Calculated properties

Crystal; System; Theory; Remark; Desorption energy of the etch product [eV]
α-AlF3(01-12) decorated with a single added AlF3 unit; reaction Al(tfac)3* → Al(tfac)3(g) (tfac = trifluoroacetylacetonate) at the added Al atom (originally bonded to 5 F), 1.92 nm² surface cell; RPBE//r2SCAN+rVV10; "not checked against measurements; a state may be metastable"; -0.25
β-ZrF4(100) with one added ZrF4 unit; reaction Zr(HCOO)3* + F* → ZrF(HCOO)3(g) at the added Zr atom (originally bonded to 6 F), 1.54 nm² cell; rev-vdW-DF2//r2SCAN+rVV10; not checked against measurements; 2.77